DFT results

Formula, Symmetry, Case, Functional, Result
orthorhombic Ca3AsN, -, "H_i defect, under the most favorable growth conditions for the defect", r2SCAN with HSE06 band edges, formation energy with Fermi level at valence band top (charge +1) -0.16 eV; formation energy with Fermi level at valence band top (charge -1) 2.33 eV
PtN2S2, C2/m, V_N defect, HSE06, transition level above valence band (+1/0) 0.11 eV; transition level below conduction band (+1/0) 2.56 eV; transition level above valence band (0/-2) 2.50 eV; transition level below conduction band (0/-2) 0.17 eV
Li3SbS3, Pna21, "(100) surface, ending in S over Li, from the bulk band edges", HSE06, electron affinity 2.94 eV
LaSiP3, P21/c, "S_P defect, 4e site, x = 0.32, y = 0.71, z = 0.74, in the growth limit that most favours the defect", r2SCAN with HSE06 band edges, formation energy with Fermi level at valence band top (charge +1) -0.14 eV; formation energy with Fermi level at valence band top (charge 0) 1.12 eV; formation energy with Fermi level at valence band top (charge -1) 2.82 eV